Computed values

optB88-vdW//r2SCAN+rVV10 run on clean (0001) surface of ruthenium, reaction Hf(MeCp)2Me2 → HfC7H10* + C6H7* + CH3* (in which further bonds part too; Hf(MeCp)2Me2 = dimethylbis(methylcyclopentadienyl)hafnium), 1.57 nm² of surface per supercell (remark: not checked against measurements; other bonds change too) finished: E(adsorbed products) − E(separated reactants), with the surface annealed = -3.51 eV
optB88-vdW//r2SCAN+rVV10 run on clean (110) surface of tungsten, tris(tert-butoxy)(hydroxy)silane adsorbed on a full inhibitor layer of (dimethylamino)trimethylsilane (bound by SiMe3(NMe2) → SiC5H14N* + ½ H2; 2.0 per nm²), 1.48 nm² of surface per supercell (remark: not checked against measurements) finished: energy of molecular adsorption, with negative values meaning bound = -1.13 eV
transition-state theory on optB88-vdW//r2SCAN+rVV10 run on Cl-terminated α-cristobalite SiO2(101) (4.9 Cl/nm²), reaction MoOCl4 → MoOCl3* + Cl* (opening one of the surface's Si-O bonds), at a gas pressure of 10 Pa, in a 1.63 nm² simulation cell (remark: r2SCAN+rVV10 missed its lab check on sticking probabilities; a lower path may exist; the product can fall back, so it assumes a further step that takes 1 s; with estimated vibrations) finished: log10 of the site-normalized net reaction rate in s⁻¹ at 150 °C, with competing channels neglected = -36.0, log10 of the site-normalized net reaction rate in s⁻¹ at 250 °C, with competing channels neglected = -29.4, log10 of the site-normalized net reaction rate in s⁻¹ at 350 °C, with competing channels neglected = -25.6, log10 of the site-normalized net reaction rate in s⁻¹ at 450 °C, with competing channels neglected = -23.8
transition-state theory on HSE06-D3(BJ)//r2SCAN+rVV10 run on (NH2 + H)/Si(100)-(2×1) (1 NH2 and 1 H per dimer, all NH2 on the same side of the row), tricarbonyl(trimethylenemethane)ruthenium adsorbed on a full inhibitor layer of butanethiol (bound by BuSH + NH2* → C4H9S* + NH3; 3.4 per nm²), less one molecule per cell,, at a gas pressure of 10 Pa, in a 1.18 nm² simulation cell (remark: not checked against measurements; with estimated vibrations) finished: log10 θ_mol,eq (fractional, non-reactive) at 250 °C = -8.7
transition-state theory on r2SCAN+rVV10 run on a-HfO2 with 6.7 F/nm², reaction C4H9S* → C4H8 + S* + H* at a full inhibitor layer of butanethiol (bound by BuSH + F* → C4H9S* + HF; 4.2 per nm²), 1.19 nm² of surface per supercell (remark: this method missed its lab check on layers' densities and losses; one patch of a glass that a learned potential made; the loss may only thin the layer; the slab has a lower form) finished: log10 of the site-normalized net reaction rate in s⁻¹ at 150 °C, with competing channels neglected = -12.7, log10 of the site-normalized net reaction rate in s⁻¹ at 250 °C, with competing channels neglected = -7.7, log10 of the site-normalized net reaction rate in s⁻¹ at 350 °C, with competing channels neglected = -4.4, log10 of the site-normalized net reaction rate in s⁻¹ at 450 °C, with competing channels neglected = -1.9
r2SCAN+rVV10 run on clean (110) surface of molybdenum, dicarbonyl(cyclopentadienyl)cobalt adsorbed, 1.12 nm² of surface per supercell (remark: a structure isn't fully relaxed; the adsorbed molecule has a nearly broken bond) finished: shortest adsorbate–surface Co–Mo distance (Co of the adsorbate, Mo of the surface) = 2.43 Å, shortest adsorbate–surface C–Mo distance (C of the adsorbate, Mo of the surface) = 2.07 Å, shortest adsorbate–surface O–Mo distance (O of the adsorbate, Mo of the surface) = 2.17 Å, maximum relative elongation of the molecule's Co–C bonds on adsorption = 80 %, Bader charge of the adsorbate = -3.20 e
transition-state theory on rev-vdW-DF2//r2SCAN+rVV10 run on bare Cu(111), reaction [C6H6O3P]* + HfCl4 → Cl* + [C6H6O3P]HfCl3* at a full inhibitor layer of phenylphosphonic acid (bound by PhPO3H2 → PC6H6O3* + ½ H2; 4.7 per nm²), 1.48 nm² cell, gas at 10 Pa (remark: not checked against measurements; a higher saddle may lie on the way; from a constrained structure, not a true saddle; includes a rearrangement of the surface; with estimated vibrations) finished: Arrhenius activation energy of the reaction from the adsorbed state at 250 °C = 1.32 eV, log10(k/s⁻¹) from the adsorbed state at 250 °C = 0.1, log10 of the reverse rate constant in s⁻¹ at 250 °C = 9.0, log₁₀ of the forward reaction rate per surface site (s⁻¹) at 250 °C, back reaction ignored = -10.3
optB88-vdW//r2SCAN+rVV10 run on pristine W-terminated WC(0001) surface, reaction [C6H5N]H* + Hf(NMe2)4 → [C6H5N]Hf(NMe2)3* + HNMe2 (Hf(NMe2)4 = tetrakis(dimethylamido)hafnium) at a full inhibitor layer of aniline (bound by aniline → C6H6N* + ½ H2; 3.4 per nm²), 0.88 nm² of surface per supercell (remark: not checked against measurements; crowded by its periodic images; the layer has a lower form) finished: activation barrier relative to the adsorbed state = 0.39 eV
transition-state theory on r2SCAN+rVV10 run on clean (111) surface of platinum, reaction Ru(EtCp)(NC4H4) → Ru(NC4H4)* + EtCp* (Ru(EtCp)(NC4H4) = (ethylcyclopentadienyl)(pyrrolyl)ruthenium), at a gas pressure of 10 Pa, in a 1.07 nm² simulation cell (remark: this method missed its lab check on sticking probabilities; a lower, reacted state exists; crowded by its periodic images; its electronic state is in doubt; with estimated vibrations) finished: log10 of the site-normalized net reaction rate in s⁻¹ at 150 °C, with competing channels neglected = 3.0, log10 of the site-normalized net reaction rate in s⁻¹ at 250 °C, with competing channels neglected = 4.1, log10 of the site-normalized net reaction rate in s⁻¹ at 350 °C, with competing channels neglected = 4.1, log10 of the site-normalized net reaction rate in s⁻¹ at 450 °C, with competing channels neglected = 4.0
transition-state theory on rev-vdW-DF2//r2SCAN+rVV10 run on clean (0001) surface of cobalt, reaction [C4H7O]* + Hf(NMe2)4 → NMe2* + [C4H7O]Hf(NMe2)3* (Hf(NMe2)4 = tetrakis(dimethylamido)hafnium) at a full inhibitor layer of butanal (bound by butanal → C4H7O* + ½ H2; 6.1 per nm²), at a gas pressure of 10 Pa, in a 1.47 nm² simulation cell (remark: not checked against measurements; from a constrained structure, not a true saddle; the final products' energy is unknown; with estimated vibrations) finished: log10 of the site-normalized net reaction rate in s⁻¹ at 150 °C, with competing channels neglected = -86.4, log10 of the site-normalized net reaction rate in s⁻¹ at 250 °C, with competing channels neglected = -70.9, log10 of the site-normalized net reaction rate in s⁻¹ at 350 °C, with competing channels neglected = -60.4
transition-state theory on optB88-vdW//r2SCAN+rVV10 run on bare TiN(100), reaction SiH3(NSi2H6) → SiH2(NSi2H6)* + H*, 1.16 nm² cell, gas at 10 Pa (remark: r2SCAN+rVV10 missed its lab check on sticking probabilities; assumes that the H is carried off) finished: log10 of the site-normalized net reaction rate in s⁻¹ at 150 °C, with competing channels neglected = 1.8, log10 of the site-normalized net reaction rate in s⁻¹ at 250 °C, with competing channels neglected = 2.3, log10 of the site-normalized net reaction rate in s⁻¹ at 350 °C, with competing channels neglected = 1.4, log10 of the site-normalized net reaction rate in s⁻¹ at 450 °C, with competing channels neglected = 0.8
optB88-vdW//r2SCAN+rVV10 run on amorphous WO3 with an OH density of 4.1 nm⁻², as a model of native W oxide, reaction O-H* + Hf(NMe2)4 → O-Hf(NMe2)3* + HNMe2 (Hf(NMe2)4 = tetrakis(dimethylamido)hafnium) at a full inhibitor layer of butylphosphonic acid (bound by BuPO3H2 + OH* → PC4H10O3* + H2O; 1.4 per nm²), 1.46 nm² of surface per supercell (remark: not checked against measurements; a higher saddle may lie on the way; an unconfirmed saddle; may be too low, as electrons probably enter the slab's coarsely sampled conduction band; one patch of a glass that a learned potential made) finished: TS energy relative to separated reactants = -1.00 eV, transition-state energy difference between the inhibited and uninhibited surfaces (inhibited − uninhibited, each at its best site) = 0.46 eV